Computed values

crystal	space group	system	method	remark	substitution energy [eV]
monoclinic CsAlTe2	C2	arsenic-on-tellurium substitution (AsTe) (4-fold site), substitution level 1/16	HSE06	doubtful: it includes the strain energy of another functional's geometry	1.62
monoclinic CaSeO3	P2_1/c	hydrogen-on-oxygen substitution (HO) (site 2 of 3), substitution level 1/24	PBEsol	-	4.35
monoclinic BeCdZn2S4	Cm	selenium-on-sulfur substitution (SeS) (site 1 of 8), substitution level 1/16	r²SCAN+rVV10	doubtful: it includes the strain energy of another functional's geometry	0.50
Ga5AlN3As3	P3m1	Si substituting for Ga (site 5 of 5), 1 in 15	MACE-MPA-0 (machine-learned potential)	-	-0.48
monoclinic VMo3Ge5Si3	Pm	aluminum-on-germanium substitution (Al_{Ge}) (site 1 of 5), substitution level 1/10	rev-vdW-DF2	doubtful: it includes the strain energy of another functional's geometry	0.01
Ti2InN	P63/mmc	Na substituting for In, 1 in 8	rev-vdW-DF2	doubtful: it includes the strain energy of another functional's geometry	1.63
orthorhombic TiAl	Pmma	hafnium-on-titanium substitution (HfTi) (next to 6 Al and 6 Ti), substitution level 1/16	r²SCAN	-	0.35
Ga4PSb3	R3m	Sn substituting for Sb (site 2 of 3), 1 in 12	PBEsol	-	0.52